[RPBE//r²SCAN+rVV10] clean Si(001)-2×1, strained by −1.5% in its plane, reaction SiH4(g) → SiH3* + H* (dissociative adsorption) at the two atoms of one dimer (bare Si and bare Si), 2.29 nm² cell (remark: not checked against measurements): adsorption energy before reaction (negative if bound) = 0.01 eV, energy of reaction, from isolated reactants to product = -1.65 eV
[RPBE//r²SCAN+rVV10] a-SiO₂, surface OH number density = 4.1 per nm², etch step (*O)2Si(OH)2 + HF(g) → (*O)SiF(OH)2 + *OH (HF breaking the Si-O back bond), at a site where one Si atom starts bonded to O at 1.60, O at 1.63, O at 1.64, O at 1.64 Å, 1.45 nm² cell (remark: not checked against measurements; one patch of a glass that a learned potential made; one site of one small amorphous model; the surface is metastable, as it has a lower form): adsorption energy before reaction (negative if bound) = -0.16 eV
[ωB97M-V//r²SCAN+rVV10] hydroxylated monoclinic HfO2(-111), with 2.3 terminal OH and 2.3 bridging OH per nm², reaction O-H* + SiPh(OMe)3 → O-SiPh(OMe)2* + MeOH (first ligand exchange), 1.31 nm² cell (remark: not checked against measurements): adsorption energy before reaction (negative if bound) = -2.52 eV, net reaction energy including product desorption, from separated reactants to separated products = -2.18 eV, energy change from separated reactants to products still adsorbed on the surface = -3.39 eV, energy required to desorb the gaseous product = 1.21 eV
[r²SCAN+rVV10] otherwise H-terminated Si₀.₅Ge₀.₅(001)-(2×1), coherently strained to Si (−2.0% strain), reaction SiHCl3(g) → SiHCl2* + Cl* (dissociative adsorption; SiHCl2 goes to the Ge atom and Cl to the Si atom) at the two atoms of one dimer (bare Si and bare Ge), 2.36 nm² cell (remark: not checked against measurements; one random arrangement of the alloy): adsorption energy before reaction (negative if bound) = -0.42 eV, energy of reaction, from isolated reactants to product = -2.15 eV
[rev-vdW-DF2//r²SCAN+rVV10] amorphous Si₃N₄ with F and NH surface densities of 4.3 and 4.3 nm⁻², respectively, etch step (*N)2SiF2 + HCl(g) → (*N)SiClF2 + *NH (HCl breaking the Si-N back bond; once the site has reacted with 1 HF), at the Si that starts bonded to F at 1.58, F at 1.58, N at 1.72 and N at 1.74 Å, whose 1.72 Å bond breaks, 1.16 nm² cell (remark: not checked against measurements; one patch of a glass that a learned potential made; one site of one small amorphous model; the surface is metastable, as it has a lower form): reactant adsorption energy (negative if bound) = -0.31 eV, reaction energy E_rxn of product formation at the best site located, referenced to infinitely separated reactants = -0.88 eV
[HSE06-D3(BJ)//r²SCAN+rVV10] H-covered 4H-SiC(0001) with bilayer steps, reaction SiHCl(g) + H* → SiH2Cl* (insertion in a surface bond) at a surface C atom at a step's edge, 2.62 nm² cell (remark: not checked against measurements): adsorption energy before reaction (negative if bound) = -0.82 eV, energy of reaction, from isolated reactants to product = -2.12 eV